First-principles data

Lu2MnS4 in Fd-3m, cubic, T/K = 300 / DFT (r2SCAN) / κ_ph 7.8 W/m·K / lattice thermal conductivity κ_pure of isotopically pure material 7.8 W/m·K / lattice thermal conductivity at a crystallite size of 100 nm 3.0 W/m·K / lattice heat diffusivity 4.7 mm²/s / heat capacity at constant volume (C_v) 1.65 MJ/(m³ K) / heat-capacity-weighted anharmonic phonon linewidth as a percentage of frequency 1.8